When oxygen vacancy (V_O) close to the interface between amorphous Al₂O₃ and amorphous SiO₂ (mixed Al/Si coordination (1 Al, 1 Si), 0.5 Å inside a-SiO₂ from interface 1) is calculated with HSE (remark: one site in one model; this method missed its lab check), the +2/0 CTL referenced to the VBM of amorphous Al₂O₃ is 2.06 eV, the E_CBM(a-Al₂O₃) − ε(+2/0) is 3.37 eV, the +2/0 CTL referenced to the VBM of amorphous SiO₂ is 2.59 eV and the E_CBM(a-SiO₂) − ε(+2/0) is 4.89 eV.